Simulation summary

When an O atom (in O2; bonded to O; accepting an H bond from N) of reacted O3 (split into O2 (on Si) and H2NO (with NH2 from the slab, with no bond to the surface)) on amorphous Si2N2O (NH2: 1.7 nm⁻², OH: 3.4 nm⁻², NH: 3.4 nm⁻²) (surface coverage 0.85 nm⁻²) is calculated with r²SCAN ΔSCF on r²SCAN+rVV10 geometries (remark: its lab check passed, but had no case like this; one small patch, and a learned potential made the glass; the surface is metastable, as it has a lower form; other products may be lower; less sure, as electrons probably drifted into a level that the hole pulls down), the O 1s binding energy (referenced to the vacuum level of the adsorbate-free surface, calibrated to one measured line) is 537.02 eV, the O 1s relative binding energy (substrate line set to zero) is 0.67 eV and the ΔBE_final(O 1s) vs. substrate peak is -0.66 eV.
We ran HSE06 on r²SCAN geometries on an In atom (neighbours O at 2.13, 2.14, 2.15 and 2.21 Å; nearest metal Zn at 3.13 Å; 2.16 Å from the defect) with the most spin in its sphere at an O vacancy with one H 3.1 Å away (charge 0; as H on metal; the missing O was bonded to 2 In and 2 Ga; the metals nearest to the vacant site are Zn at 2.2 Å, In at 2.2 Å, In at 2.3 Å, In at 2.5 Å and Ga at 3.6 Å) in amorphous mixed oxide of indium, gallium and zinc in the atomic proportions 3:2:1 (remark: a learned potential made the glass; it may ionize in a larger cell; this form is never the stable one in HSE06) and found that its spin-up minus spin-down s-electron count in the atomic PAW sphere is 0.128 electrons, its atomic p spin population (PAW sphere) is 0.056 electrons and its on-site d spin population (PAW sphere) is 0.007 electrons.
We ran RPBE//r²SCAN+rVV10 on the reaction Mg-O-H* + ZnEt2 → Mg-O-ZnEt* + C2H6 (next cycle's ligand exchange; following O-H* + MgCp2 → O-Mg(C5H5)* + CpH and then O-Mg(C5H5)* + H2O → O-Mg(OH)* + CpH; the grafted Mg is bonded to two O and one OH of the surface) on α-cristobalite SiO2(101) at a hydroxyl coverage of 4.9 nm⁻² (one OH per silanol Si) (lateral cell size 1.63 nm²) (remark: r2SCAN+rVV10 missed its lab check on barriers; other bonds change too; the starting surface has a lower form) and found that its activation energy from the adsorbed state is 0.27 eV, its barrier height measured from the separated reactants is 0.30 eV, its reverse barrier height measured from the adsorbed product state is 1.50 eV and its overall barrier for reaction and desorption, taken as the largest uphill energy difference from any earlier to any later state is 0.30 eV.
When the B–Sc complex (B_Al–Sc_Al) in wurtzite aluminium nitride [P63mc] (most stable configuration of each charge state) is calculated with r²SCAN (remark: not checked against measurements), the V_rel (q = 0) is -3.3 Å^3, the biaxial strain coefficient of the formation energy, (001) plane, tensile strain positive, charge state q = 0 is 16 meV/%, the dE_f/dε for uniaxial stress ∥ [100] (ε > 0 in tension, q = 0, min. over orientations) is -10 meV/% and the strain derivative of the defect formation energy for uniaxial stress along [100] (tensile strain positive), charge state 0, maximum over defect orientations is 17 meV/%.
We ran r²SCAN on Fe migration by the vacancy mechanism in IrAl [Pm-3m] (on Al's site, paired with a vacancy of Al) and found that its net atomic charge of Fe from Bader analysis, lowest-energy state is 0.85 e, its μ(Fe) in the lowest-energy state is 3.29 μ_B, its relaxation volume in the lowest-energy state is -6.9 Å^3, its shortest Fe–Ir interatomic distance in the most stable configuration is 2.59 angstrom and its shortest Fe–Al interatomic distance in the most stable configuration is 2.97 angstrom.
We ran PBEsol on HSE06 geometries on the Mg–N complex (Mg_Al–N_O) in α-aluminium oxide [R-3c] (charge +1, spin 1/2, about C1 symmetry, nucleus: O with 4 Al at 1.83 to 2.00 Å, 2.44 Å from the atom with the most spin) and found that its a_iso(¹⁷O) is -3.84 MHz, its anisotropic ¹⁷O hyperfine coupling constant b (A∥ = a + 2b) is -9.44 MHz, its ¹⁷O C_Q is 2.42 MHz and its atomic spin population (Voronoi partitioning) is 0.055 electrons.
When the F–Mn complex (F_N–Mn_Ga) in wurtzite gallium(III) nitride (total magnetic moment 4 μB for q = 0 and 5 μB for q = -1) is calculated with HSE06 (remark: one charge is never the lowest (negative U); may be a broken-symmetry spin state; it has rearranged away from the named sites), the acceptor ionization energy (-/0) is 2.91 eV and the (-/0) level's depth below the conduction band minimum is 0.30 eV.
We ran HSE06 ΔSCF on r²SCAN+rVV10 geometries on an O atom (in C9H21O3Ti; bonded to C and Ti) of the adsorbed product of the step Ti(OiPr)4 → Ti(OiPr)3* + OiPr* on bare wurtzite ZnO(10-10) (coverage 0.75 per nm²) (remark: not checked against measurements; the product may have lower forms) and found that its O 1s CLS relative to the O bonded to C and Ti in gas-phase titanium(IV) isopropoxide, Ti(OiPr)4 is 0.81 eV.
When AP-AlS/HfS2 with GaSe-type AlS above HfS2, AbC BaaB stacking (stacking order: bottom → top, anions: uppercase, in-plane lattices: strained to match) is calculated with LDA (remark: not checked against measurements), the energy relative to AbC AccA stacking is 19.03 meV per unit cell, the vdW gap d_vdW (atomic plane to atomic plane) is 3.024 angstrom, the electrostatic potential difference (vacuum above minus vacuum below) is 16.7 mV, the rigid-layer shear mode frequency is 13.3 1/cm and the interlayer breathing mode of rigid layers is 35.4 1/cm.
When N on O's site next to Y on Zr's site in HfZrO4 [Pc] (polar orthorhombic phase, Hf and Zr in alternate (001) planes, charge +1, spin 1/2, on the O site with 2 Hf and 1 Zr at a mean 2.11 Å, about C1 symmetry, nucleus: Zr with 7 O at 1.99 to 2.26 Å, 2.99 Å from the atom with the most spin) is calculated with PBEsol on HSE06 geometries (remark: the isotropic part is numerically unsure by about 3 MHz; the isotropic part lacks core polarization), the ⁹¹Zr Fermi contact term A_iso is -6.27 MHz.
When the etch step (*Ge)GeH(OH)2 + H2O(g) → *GeH + GeH(OH)3(g) (H2O breaking the last Ge-Ge back bond) on Ge(111):H (1 H per top Ge) (1.25 nm² slab model) is calculated with transition-state theory on HSE06-D3(BJ)//r²SCAN+rVV10 (remark: r2SCAN+rVV10 missed its lab check on barriers), the log10 reaction rate (s⁻¹ per free site, from gas, 1 Torr, 25 °C) is -19.2, the log10 reaction rate (s⁻¹ per free site, from gas, 1 Torr, 250 °C) is -9.9, the log10 reaction rate (s⁻¹ per free site, from gas, 1 Torr, 600 °C) is -4.8, the log10 of the elementary-step rate constant in s⁻¹ from the adsorbed state at T = 25 °C is -14.7, the log10 of the elementary-step rate constant in s⁻¹ from the adsorbed state at T = 250 °C is -3.0 and the log10 of the elementary-step rate constant in s⁻¹ from the adsorbed state at T = 600 °C is 3.2.
When the etch step (*N)2(*NH)SiF + HCl(g) → (*N)(*NH)SiClF + *NH (HCl breaking the Si-N back bond (to *N)) on β-Si3N4(0001) slab covered with 6.0 F/nm² and 6.0 NH/nm² (1.50 nm² slab model) is calculated with HSE06-D3(BJ)//r²SCAN+rVV10 with a ωB97M-V cluster correction (remark: r2SCAN+rVV10 missed its lab check on barriers; a higher saddle may lie on the way; the saddle covers only a later part of the step), the activation energy from the adsorbed state is 1.72 eV, the energy of the transition state with respect to the infinitely separated reactants is 1.46 eV and the overall energy barrier (largest rise from any state to a later one) is 1.72 eV.
We ran BEEF-vdW on rescaled rev-vdW-DF2 geometries on near-surface diffusion of C deeper into Co/Si-terminated CoSi(100) (1.3 × 10¹⁴ C atoms/cm², migration from the most favorable site no deeper than 2.15 Å to the most favorable one 2.15–4.3 Å deep) (remark: not checked against measurements; not the effective barrier, as the route passes a lower minimum that would trap the atom) and found that its energy of the saddle point relative to the starting site, without zero-point energy is 1.66 eV.
We ran HSE06-D3(BJ)//r²SCAN+rVV10 on the ligand transfer O* + BF3 → O-BF2* + F*, which hands F to a top Ga atom (originally bonded to 3 O) on unmodified β-Ga2O3(010) surface (A = 1.37 nm² per surface cell) (remark: not checked against measurements; the surface is metastable, as it has a lower form) and found that its activation energy from the adsorbed state is 0.23 eV, its E_TS − E_separated reactants is -2.16 eV and its barrier height for the reverse reaction is 0.54 eV.
When the reaction Si2Cl6* → SiCl2SiCl3* + Cl* on Si-terminated C54-TiSi2(111) precovered with 8.8 Cl per nm² (1.36 nm² cell) is calculated with optB88-vdW//rev-vdW-DF2 (remark: the same calculation in rev-vdW-DF2 missed its lab check on clean surfaces' barriers; the layer has a lower arrangement that the search missed; the surface itself rearranges; counts from the reactant's rearranged layer; the search may have missed a lower arrangement of the layer; may include a further rebuilding of the surface; it binds differently on the clean surface), the ΔE_a,app (covered − clean), with gas-phase reference states is 1.45 eV.
We ran PBEsol on r²SCAN+rVV10 geometries on the short-circuited Al/PbTiO3/Al heterostructure (tetragonal P4mm film, all layers (001)-oriented) (film 16 cation planes thick, bottom/top terminal layers TiO2/PbO, fcc Al electrodes adopting the film's in-plane lattice parameter, abrupt, single-domain) (remark: not checked against measurements; an electrode reconstructed) and found that its energy per unit area for upward polarization relative to downward is -0.37 J/m^2.